{"formula": "GeMg2N4Sn", "sg": "Pc, no. 7", "xc": "HSE06@PBE", "calculated energy gap [eV]": 3.0}
{"formula": "NbPt3S6Se2", "sg": "P2/m, no. 10", "xc": "PBE", "remark": "doubtful", "near-Fermi-level density of states (DOS, window half-width ≈ 0.4 eV) [states/eV per atom]": 0.357}
{"formula": "Ca2O6SSe", "sg": "Pmn2_1, no. 31", "case": "(001)-plane biaxial strain: +1.2%", "xc": "HSE06@PBE", "calculated energy gap [eV]": 5.8}
{"formula": "OTeTh", "sg": "P4/nmm, no. 129", "xc": "PBEsol", "elastic tensor component C44 [GPa]": 77.27, "ν (Hill average)": 0.244, "longitudinal wave velocity of the polycrystalline aggregate [km s⁻¹]": 4.317, "isotropic aggregate V_S [km s⁻¹]": 2.511, "Debye characteristic temperature from elastic data [K]": 300.6}
{"formula": "HfO8Ti2Zr", "sg": "Pm, no. 6", "xc": "RPBE", "calculated smallest direct gap [eV]": 3.454}
{"formula": "ordered CdSe0.5Te0.5", "sg": "P3m1, no. 156", "xc": "PBE+D3(BJ)", "B_0 [GPa]": 47}
{"formula": "BaCaO6Ti2", "sg": "Fm-3m, no. 225", "case": "(111)-plane biaxial strain: +0.75%", "xc": "PBEsol", "ΔE vs. the undeformed cell [meV atom⁻¹]": 1.516, "average of the two in-plane principal stresses (tension taken as positive) [GPa]": 2.789}
{"formula": "La3ScAg4", "sg": "Im-3m", "xc": "MS2", "remark": "doubtful: it includes the strain energy of another functional's geometry", "formation energy per atom [eV/atom]": -0.2}
{"formula": "N3NbZr2", "sg": "Immm, no. 71", "xc": "MACE-MPA-0 (machine-learned potential)", "atomic volume [Å³/atom]": 12}
{"formula": "NdW2Fe10", "sg": "Immm", "xc": "PBE", "atomic volume [Å³/atom]": 14}
{"formula": "WC-type TaC", "sg": "P-6m2", "experiment": "TaC (Fm-3m): formation enthalpy = -146.5 kJ/mol (298 K)", "xc": "PET-OMAD-S (machine-learned potential)", "formation energy per atom [eV/atom]": -0.3}
{"formula": "Cu7Ir", "sg": "P4/mmm, no. 123", "xc": "SevenNet-l3i5 (machine-learned potential)", "remark": "without LO-TO splitting", "top zone-centre optical mode [cm^-1]": 241}
{"formula": "GaO3Sc", "sg": "C2/m, no. 12", "xc": "PBE", "calculated energy gap [eV]": 3.3}
{"formula": "LaMgSi", "sg": "I4_1md, no. 109", "xc": "LDA", "near-Fermi-level density of states (DOS, window half-width ≈ 0.2 eV) [states/eV per atom]": 0.832}
{"formula": "ordered Hf0.5Zr0.5N", "sg": "P4/mmm, no. 123", "case": "pressurized to 9 GPa", "xc": "rSCAN", "atomic volume [Å³/atom]": 11}
{"formula": "ordered CdS0.5Se0.5", "sg": "P3m1, no. 156", "xc": "GLLB-SC", "calculated energy gap [eV]": 1.5}